Computed values

According to LAK on r²SCAN geometries, an O atom (bonded to 2 In and 1 Ga; 3.18 Å from the defect) at interstitial H (charge +1; as a hydroxyl; nearest metals Ga at 2.4 Å, Ga at 2.5 Å, In at 2.7 Å, Ga at 2.8 Å and In at 3.5 Å) in amorphous InGaZnO4 with a low mass density of 5.53 g cm⁻³ (remark: such values missed their lab check; a learned potential made the glass) has a ¹⁷O quadrupole coupling C_Q (eQV_zz/h) of 4.12 MHz.